crystal	space group	functional	mean atomic volume [Å³ per atom]
LiLuSe₂	R3̄m, No. 166	PBE	22.4
CaNiF₆	R3̄, No. 148	r²SCAN+U	12.8
Na₂Au₃Sb₂	R3̄m, No. 166	r2SCAN	28.5
Zr₅Al₃C	P6₃/mcm, No. 193	r2SCAN	18.7